Simulation summary

Mn2PtCu in F222 was studied in SOGGA11 (remark: not the ground state), where its average volume per atom equals 14.5 Å^3/atom.
A neutral V$_{\mathrm{Ga}}$ center in GaS in Pnnm (64-atom simulation cell, S-rich chemical potentials) was studied in DFT (LDA) (remark: doubtful: it includes the strain energy of another functional's geometry), where its formation energy E$_{f}$ equals 1.93 eV.
A neutral Ta$_{\mathrm{i}}$ center in TaSnPt$_{2}$Se$_{8}$ in Pm (24 atoms per supercell) was studied in HSE03, where its electronic density of states near the Fermi level (within about 0.4 eV) equals 0.246 states/eV per atom.
Within DFT-PBEsol, a neutral V$_{\mathrm{Sr}}$ center (next to 4 Pd, 6 Sr and 3 Zn) in Sr$_{4}$PdZn$_{3}$ in Pmm2 (32-atom supercell, elemental reference states) is found to have a formation energy E$_{f}$ of 1.94 eV.
Within optPBE-vdW, a Ni$_{8}$N(111) slab in Fm$\bar{3}$m (12.3 Å thick film) is found to have an electronic density of states near the Fermi level (within about 0.2 eV) of 1.502 states/eV per atom, a spin polarization P close to the Fermi level of -43.62 % and a maximum local spin moment of 0.673 Bohr magnetons.
Within HISS, a neutral Al$_{\mathrm{Ir}}$ center (next to 4 Al and 8 Ir) in Ir$_{6}$InAl in P4/mmm (32 atoms per supercell) is found to have an electronic density of states near the Fermi level (within about 0.4 eV) of 0.628 states/eV per atom.
A neutral Al$_{\mathrm{i}}$ center in SrAl$_{2}$As$_{2}$ in R$\bar{3}$m (35-atom supercell, elemental reference states) was studied in WC (remark: doubtful: it includes the strain energy of another functional's geometry), where its formation energy E$_{f}$ equals 1.90 eV.
Within r2SCAN+SOC, La$_{3}$CSb in Pm$\bar{3}$m is found to have an electronic density of states near the Fermi level (within about 0.4 eV) of 0.682 states/eV per atom.
a PdNi$_{7}$(11$\bar{2}$0) slab in R$\bar{3}$m (5.0 Å thick film) was studied in DFT (r2SCAN), where its calculated band-gap energy equals 0.00 eV.
Within SevenNet-l3i5 (machine-learned potential), a P$_{\mathrm{Te}}$ center (site 1 of 2) in In$_{4}$BiTe$_{3}$ in I4/mmm (substituted fraction x = 1/12) is found to have a substitution energy of 0.67 eV.
The (110) surface of TiTaNiAu in P4mm (4.5 Å film) was studied in HISS, where its vacuum work function equals 4.27 eV.
A Cd$_{\mathrm{Ga}}$ center (site 3 of 5) in Ga$_{5}$P$_{4}$Sb in Cm (substituted fraction x = 1/15) was studied in DFT-PBEsol, where its substitution energy equals 0.84 eV.